First-principles data

Compound, Symmetry, Case, Theory, Remark, Result
Hf-doped wurtzite Al0.75Sc0.25N with Hf on 6.25% of cation sites and charge-compensating vacancies on 2.08% of cation sites, -, "(0001) film, -3% biaxial strain, one Al32Sc12Hf3N48 SQS", DFT (LDA), not checked against measurements, cell length a 3.160 Å; c 5.035 Å
rock salt Al0.75Sc0.25N with Mg on 2.08% of the cation sites and O on 2.08% of the anion sites, -, "stress-free, one quasi-random Al35Sc12MgN47O cell", r2SCAN+rVV10, not checked against measurements, cell length a 4.174 Å
OsYB4, Pbam, lattice parameters ordered b > a > c, DFT-r2SCAN, -, cell length a 5.957 Å; unit-cell edge length b 11.528 Å; lattice constant c 3.565 Å
"gallium- and gadolinium-codoped wurtzite AlN, with 12.5% and 12.5% of cation sites occupied, respectively", -, "cell and ions relaxed to zero stress, single Al36Ga6Gd6N48 SQS cell", DFT-PBEsol, not checked against measurements, cell length a 3.209 Å; c 5.113 Å